{"compound": "AuSn2Bi", "space_group": "C2/m", "method": "PET-OMat-S (machine-learned potential)", "largest normal-mode wavenumber at the simulation cell's Brillouin-zone center [cm^-1]": 114.1}